MACE-MPA-0 (machine-learned potential) predicts that La$_2$CuN$_3$ in Immm (biaxial ε$_∥$ = +2.4%, (100) plane) has a volume per atom of 15.6 Å^3/atom. GLLB-SC predicts that a two-dimensional (2D) nanosheet of indium monoselenide (InSe) (uniaxially strained by +0.8% along a shortest lattice vector) has a conduction-band effective mass of 0.20 m_0. GGA-PBEsol gives WPd$_2$Cu in Fmmm (remark: doubtful: it relaxed to a cell whose proportions differ from the given one's by over 8%) a formation enthalpy of 0.06 eV/atom. HSE06+D3 predicts that InAlS2Se in Cmc21 has a lattice constant a of 3.839 angstrom, a cell parameter along the b axis of 19.88 angstrom, a c lattice constant of 6.184 angstrom, a crystal density of 4.010 g/cm3, an average nearest-neighbour interatomic distance of 2.331 angstrom and a minimum distance from Al to its nearest neighbors of 2.214 angstrom. AM05 gives Bi$_3$O$_4$At in P4/mmm a theoretical minimum direct band gap of 1.079 eV. GGA-PBEsol gives Cd$_2$SnZnO$_4$ in Imm2 a density of states within about 0.2 eV of the Fermi energy of 0.015 states/eV per atom. r²SCAN gives ordered Ba$_{0.5}$Ca$_{0.5}$Zn$_2$As$_2$ in Cmmm a theoretical VBM–CBM gap of 0.35 eV. r²SCAN gives In$_3$Ga$_4$Sb$_3$As$_4$ in R3m (-3% biaxial strain parallel to (10$\bar{1}$0), zero out-of-plane strain) an average nearest-neighbour interatomic distance of 2.515 angstrom, a minimum distance from As to its nearest neighbors of 2.404 angstrom and a maximum first-shell bond length around arsenic of 2.593 angstrom. PET-OMAD-S+D3(BJ) (machine-learned potential) gives C$_7$H$_8$N$_4$Te in P2$_1$ (at 3 GPa) a volume per atom of 8.5 Å^3/atom. r²SCAN gives Ruddlesden-Popper K$_3$Zn$_2$F$_7$ an optical transition energy (median) of 15.91 eV. GGA-PBEsol predicts that SrAgAl$_3$Ga$_3$ in P4mm (biaxial ε$_∥$ = -0.5%, (100) plane) has a strain energy of 0.336 meV atom⁻¹ and a ⟨σ$_∥$⟩ (tension positive) of -0.611 GPa. r²SCAN gives Ga$_2$S$_2$Te in I4$_1$md a conduction-band effective mass of 0.43 m_0. GGA-PBEsol gives hcp indium a density of states within about 0.2 eV of the Fermi energy of 0.476 states/eV per atom and a ⟨v$_F$⟩ of 13.32 10⁵ m/s. HSE gives Lu$_4$Sc$_2$CoO$_{12}$ in P1 a largest local magnetic moment (spin contribution) of 2.030 μB. SCAN gives VMoWReSe$_8$ in Pmm2 a theoretical VBM–CBM gap of 0.00 eV. r²SCAN gives Heusler-type trimanganese silicide (biaxial ε$_∥$ = -0.5%, (001) plane) a net magnetic moment μ of 1.76 μB/atom. GGA-PBEsol gives Sr$_3$TiFe$_2$O$_9$ in P4/mmm a density of states within about 0.4 eV of the Fermi energy of 0.202 states/eV per atom, a spin polarisation near the Fermi level of -32.56 % and a largest local magnetic moment (spin contribution) of 2.669 μB. HSE06@PBE predicts that a two-dimensional (2D) nanosheet of ordered W$_{0.5}$Mo$_{0.5}$S$_{1.5}$Te$_{0.5}$ (both in-plane lattice constants changed by +1.6%) (remark: doubtful) has a VBM depth below vacuum of 5.95 eV. r2SCAN-L predicts that Cr$_3$Rh$_4$ in I4/mmm has a density of states within about 0.2 eV of the Fermi energy of 1.026 states/eV per atom. HSE predicts that Co$_2$Ir in I4/mcm has a density of states within about 0.2 eV of the Fermi energy of 0.448 states/eV per atom, a spin polarisation near the Fermi level of -34.61 % and a largest local magnetic moment (spin contribution) of 2.324 μB. GGA-PBEsol predicts that Y2GaAl4Si in Amm2 (+1.5% biaxial strain in the (001) plane) has a density of states within about 0.2 eV of the Fermi energy of 0.252 states/eV per atom and a ⟨σ$_∥$⟩ (tension positive) of 1.394 GPa. r²SCAN gives Mo$_3$Co$_3$Ru$_2$ in Pmm2 (remark: doubtful) a frequency of the lowest Γ-point optical mode (negative values denote imaginary frequencies) of 65.50 cm^-1. MACE-MPA-0 (machine-learned potential) gives LaPtPdIn in P6$_3$mc a K$_0$ of 73 GPa. WC predicts that ordered Ag$_2$Sn$_{0.5}$Si$_{0.5}$S$_3$ in Cm has a density of states within about 0.4 eV of the Fermi energy of 0.111 states/eV per atom. mBJ gives ordered Ba$_{0.5}$Ca$_{0.5}$TiO$_3$ in Amm2 a conduction-band effective mass of 0.94 m_0. MGGAC gives Hf$_2$TiS$_4$Se$_2$ in P$\bar{3}$m1 a theoretical VBM–CBM gap of 0.24 eV. optB88-vdW gives germanium dioxide (GeO$_2$) in I4$_1$/amd a reciprocal of the direction-averaged inverse hole effective mass of 2.943 m_0. rVV10 predicts that Hf$_2$TaS$_5$Te in P3m1 (biaxial ε$_∥$ = -0.8%, (0001) plane) has a density of states within about 0.2 eV of the Fermi energy of 0.382 states/eV per atom, a strain energy of 1.385 meV atom⁻¹ and a ⟨σ$_∥$⟩ (tension positive) of -1.234 GPa. GGA-PBEsol predicts that Ga$_4$NP$_3$ in P3m1 has a reflectivity at 589 nm of 30.98 %, an index of refraction n for 589 nm light of 3.495, an imaginary part of the refractive index at 589 nm of 0.223, an index of refraction n for 193 nm light of 1.530 and an imaginary part of the refractive index at 193 nm of 2.795. Stillinger-Weber (force field) predicts that Zn6Hg2S6TeSe in Imm2 (-1.6% biaxial strain in the (001) plane) has a strain energy of 3.728 meV atom⁻¹ and a ⟨σ$_∥$⟩ (tension positive) of -1.669 GPa. DFT-LDA gives ordered Ga$_{0.625}$Al$_{0.375}$Te$_{0.375}$Se$_{0.625}$ in P3m1 a theoretical VBM–CBM gap of 0.42 eV. HSE predicts that MgZrZn in P4/nmm has a C$_{44}$ of 68.04 GPa.